First-principles data

Within r²SCAN, Zr2InAl (P4/mmm) is found to have a density of states within about 0.2 eV of the Fermi level of 0.655 states/eV per atom and a mean Fermi velocity of 4.258 10⁵ m/s. The (100) surface of BaCuGe3 (I4mm) (4.5 Å film) was studied in r²SCAN, where its density of states within about 0.2 eV of the Fermi level equals 0.567 states/eV per atom. Within vdW-DF-C09, a (010) film of Sc2PtPdGa4 (about 8 Å thick (on the ordered crystal's own axes)) is found to have a density of states within about 0.2 eV of the Fermi level of 0.523 states/eV per atom. tetragonal Ag5 In1 Sr1 (I4̄m2) was studied in HSE, where its density of states within about 0.2 eV of the Fermi level equals 0.334 states/eV per atom.